First-principles data

triclinic C26H29NO6 (P1, no. 1) by r2SCAN+rVV10 → per-atom electron population of the occupied N(2p) states 3.1, nitrogen 2p band centre (filled states only, valence band top at zero) -7.25 eV
orthorhombic HfLa3N4 (Pmn2_1, no. 31) by DFT-r2SCAN → per-atom electron population of the occupied N(2p) states 4.0, occupied N 2p band center relative to the Fermi level -3.68 eV
LiMgCl3 (C2/m) by DFT-r2SCAN → per-atom electron population of the occupied Cl(3p) states 5.8, chlorine 3p band centre (filled states only, valence band top at zero) -1.36 eV
Ni3PoO6 (R3) by r2SCAN+U → per-atom electron population of the occupied Ni(3d) states 8.2, nickel 3d band centre (filled states only, valence band top at zero) -2.68 eV, per-atom electron population of the occupied Po(6p) states 1.4, polonium 6p band centre (filled states only, valence band top at zero) -5.48 eV, per-atom electron population of the occupied O(2p) states 5.1, oxygen 2p band centre (filled states only, valence band top at zero) -3.10 eV
monoclinic BiKCl4 (C2/c, no. 15) by r2SCAN+rVV10 → per-atom electron population of the occupied K(3p) states 6.0, potassium 3p band centre (filled states only, valence band top at zero) -11.58 eV, per-atom electron population of the occupied Bi(6s) states 2.0, bismuth 6s band centre (filled states only, valence band top at zero) -8.70 eV, per-atom electron population of the occupied Bi(6p) states 1.8, per-atom electron population of the occupied Cl(3p) states 5.5
LaPdAl (Pnma) by DFT-r2SCAN → per-atom electron population of the occupied Al(3p) states 2.1, occupied Al 3p band center relative to the Fermi level -2.43 eV
tetragonal InZn2Rh5La2 (P4/mbm, no. 127) by DFT-r2SCAN → per-atom electron population of the occupied Zn(3d) states 9.9, occupied Zn 3d band center relative to the Fermi level -7.29 eV, per-atom electron population of the occupied In(5s) states 1.1, occupied In 5s band center relative to the Fermi level -5.91 eV, per-atom electron population of the occupied In(5p) states 2.1, occupied In 5p band center relative to the Fermi level -2.61 eV
tetragonal Cu2RaO2 (I4_1/amd, no. 141) by DFT-r2SCAN → per-atom electron population of the occupied Cu(3d) states 9.6, copper 3d band centre (filled states only, valence band top at zero) -1.76 eV, per-atom electron population of the occupied O(2p) states 5.3, oxygen 2p band centre (filled states only, valence band top at zero) -3.87 eV
orthorhombic Zn9Cu2La3 (Immm, no. 71) by DFT-r2SCAN → per-atom electron population of the occupied La(5d) states 3.1, occupied La 5d band center relative to the Fermi level -2.16 eV, per-atom electron population of the occupied La(4f) states 0.2, occupied La 4f band center relative to the Fermi level -1.45 eV, per-atom electron population of the occupied Cu(3d) states 9.8, occupied Cu 3d band center relative to the Fermi level -2.96 eV
monoclinic VUAgO6 (P2_1/c, no. 14) by DFT-r2SCAN → per-atom electron population of the occupied Ag(4d) states 9.9, silver 4d band centre (filled states only, valence band top at zero) -0.95 eV, per-atom electron population of the occupied U(6d) states 1.6, uranium 6d band centre (filled states only, valence band top at zero) -3.96 eV, per-atom electron population of the occupied U(5f) states 2.5, uranium 5f band centre (filled states only, valence band top at zero) -2.27 eV
triclinic C12H21NO (P-1, no. 2) by r2SCAN+rVV10 → per-atom electron population of the occupied N(2p) states 3.6, nitrogen 2p band centre (filled states only, valence band top at zero) -2.99 eV
monoclinic Nb8FeMn3O24 (P2, no. 3) by r2SCAN+U → per-atom electron population of the occupied Mn(3d) states 5.1, manganese 3d band centre (filled states only, valence band top at zero) -2.75 eV, per-atom electron population of the occupied Fe(3d) states 6.1, iron 3d band centre (filled states only, valence band top at zero) -3.45 eV, per-atom electron population of the occupied Nb(4d) states 2.5, niobium 4d band centre (filled states only, valence band top at zero) -5.37 eV